{"formula": "bare alpha-quartz SiO₂ (0001) with bridging-oxygen (siloxane) termination", "case": "reaction H2S → SH* + H* (dissociative adsorption), slab area 1.44 nm² per cell", "xc": "RPBE//r2SCAN+rVV10", "remark": "r2SCAN+rVV10 missed its lab check on barriers; may be largely strain; the products lie above the transition state; the saddle covers only part of the step; the saddle may be that of another motion", "activation barrier (from the adsorbed state) [eV]": 2.50, "transition-state energy (relative to the separated reactants) [eV]": 2.57}
{"formula": "Si(100)-(2×1), with one H on each dimer atom", "case": "reaction Si-H* + butanal → Si-(butanal·H)*, 1.18 nm² cell", "xc": "r2SCAN+rVV10", "remark": "this method missed its lab check on barriers", "activation barrier (from the adsorbed state) [eV]": 1.09, "transition-state energy (relative to the separated reactants) [eV]": 0.75}